CoNi7 in Fm-3m by r2SCAN → heat of formation 0.00 eV atom⁻¹
orthorhombic perovskite PrGaO3 by r2SCAN → D_calc 7.33 g/cm3, energy relative to competing phases -10 meV atom⁻¹ [experimental value: density 7.399 g/cm³ (perovskite, from unit-cell volume)]
Rh4B in P4/mbm, no spin by r2SCAN → average volume per atom 13.1 Å³/atom
Hf2MoAl3 in R-3m, (02-21)-oriented surface by the study of adsorption in HSE06 (starting from r²SCAN's structures) → ΔE_ads(OH) at the HSE06 level -1.87 eV, Cl adsorption energy (HSE06) -2.43 eV, HSE06 adsorption energy of Cl relative to that of OH -0.56 eV
olivine-type LiMnAsO4 by r²SCAN+U → G 41 GPa, modulus of elasticity 106 GPa
CaCdBi2 in P4/nmm, elements: metals by r²SCAN+rVV10 → lowest energy change on exchanging the positions of two dissimilar atoms 1.38 eV
Ba12NiRu3O28 in P1 by r2SCAN → G 31 GPa, modulus of elasticity 80 GPa
Zn2TiO4 in Pnma by r2SCAN → heat of formation -2.29 eV atom⁻¹ [experimental value: Zn2TiO4 (spinel, Fd-3m): formation enthalpy -1652.1 kJ/mol (298.15 K)]
Sb4SiTe7 in P-3m1 by optB86b-vdW → calculated E_gap 0.07 eV
Ru2B3 in P6_3/mmc, (10-10)-oriented surface by LDA → surface energy σ 3.01 J/m^2
La16Bi16O47Se in P1 by B3LYP → heat of formation -2.41 eV atom⁻¹
CuInAl4S8 in F-43m by PBEsol with ACBN0's U's → mean Hubbard parameter U for the p states of the most electronegative anion (ACBN0) 4.6 eV
V2O3(SeO4)2 in C2/c by HSE06 → high-frequency dielectric constant 3.49, minimum optical phonon frequency at q = 0 54 1/cm, maximum phonon frequency ω_max at Γ (with NAC) 1165 1/cm
β-SnB4O7 by HSE06 with spin-orbit coupling where it matters, at 300 K → HSE06 hole DOS mass 1.66 mₑ
scheelite SrWO4 in I4_1/a by DD-RSH-CAM with spin-orbit coupling → calculated E_gap 7.89 eV
KAg2Te2 in I4/mmm, (105)-oriented surface by r²SCAN+rVV10 → WF 4.48 eV